DFT results

Q: What does RPBE on rescaled r²SCAN geometries give for one hydrogen atom introduced into the amorphous Ta₅₀C₂₅N₂₅ structure (in one cell, at the highest saddle of the easiest endless path, with nearby atoms Ta 1.80, Ta 1.84, C 1.85, Ta 2.19, Ta 2.25 Å away, without zero-point energy) (remark: not checked against measurements; a cell of the glass isn't fully settled; the settled glass's own saddles weren't calculated, which makes the barrier unsure; for H in metallic glasses such barriers are mostly above the measured ones; a learned potential made the glass)?
A: The permeation activation energy E_P per atom with respect to H₂ gas is 1.05 eV and the activation energy for diffusion is 1.42 eV.

Q: What does DFT-r2SCAN give for one fluorine atom introduced into the amorphous Ru₃₇Ta₃₇N₂₆ structure (one amorphous cell, bottleneck saddle of the minimum-barrier percolation path, Ta 2.09 Å, Ta 2.17 Å, N 2.40 Å nearby, zero-point energy excluded) (remark: not checked against measurements; for H in metallic glasses such barriers are mostly above the measured ones; a learned potential made the glass)?
A: The permeation activation energy E_P per atom with respect to F₂ gas is -1.40 eV and the activation energy for diffusion is 2.86 eV.

Q: What does PBEsol on rescaled r²SCAN geometries give for one nitrogen atom introduced into the amorphous TaC structure (average over simulation cells, zero-point energy not included) (remark: not checked against measurements; a cell of the glass isn't fully settled; the settled glass's own saddles weren't calculated, which makes the barrier unsure; the chain of hops may not join up in DFT; an unconverged hop may be higher; for H in metallic glasses such barriers are mostly above the measured ones; a learned potential made the glass)?
A: The permeation activation energy E_P per atom with respect to N₂ gas is 1.75 eV.

Q: What does DFT-r2SCAN give for one argon atom introduced into the amorphous Ti₃₅Al₁₅N₅₀ structure (average over simulation cells, zero-point energy not included) (remark: not checked against measurements; a cell of the glass isn't fully settled; the settled glass's own saddles weren't calculated, which makes the barrier unsure; an unconverged hop may be higher; for H in metallic glasses such barriers are mostly above the measured ones; a learned potential made the glass)?
A: The activation energy for permeation per atom, referenced to gaseous Ar is 7.34 eV.

Q: What does PBEsol on rescaled r²SCAN geometries give for one nitrogen atom introduced into the amorphous Ti₃₅Al₁₅N₅₀ structure (single cell, highest saddle point on the lowest-barrier percolation path, Ti neighbors at 1.81, 1.98 and 2.23 Å, no ZPE correction) (remark: not checked against measurements; exchange with the host's own atoms wasn't searched, and may be easier; for H in metallic glasses such barriers are mostly above the measured ones; a learned potential made the glass)?
A: The permeation activation energy E_P per atom with respect to N₂ gas is 1.58 eV and the activation energy for diffusion is 3.50 eV.